Calculated properties

Crystal & System & Theory & Result \\
\hline
gaseous TaH(NMe2)4 & - & PBE0-D3(BJ) & Ta-H distance (centre to ligand) 1.773 Å; shortest Ta-N distance (centre to ligand) 1.985 Å; longest Ta-N distance (centre to ligand) 2.020 Å; intrinsic atomic orbital charge on the central Ta 1.40 e; Bader charge on the central Ta 2.56 e \\
gaseous TaHF⁺ & triplet, cation of: fluorohydridotantalum & ωB97X-D3(BJ) & Ta-H distance 1.730 Å; Ta-F distance 1.786 Å; F-Ta-H angle 107 degrees \\
ligand-exchange pathway from TaCl5 + Si2H6 to TaHCl4 + SiH3SiH2Cl in the gas phase & - & ωB97X-D3(BJ) & Ta-H distance (new bond in the first product) 1.73 Å; Ta-H Mayer bond order (new bond in the first product) 0.96; Hirshfeld charge on the Ta in the first product 0.58 e; Si-Cl distance (new bond in the second product) 2.06 Å; Si-Cl Mayer bond order (new bond in the second product) 1.11; Hirshfeld charge on the Si at the reaction site in the second product 0.25 e \\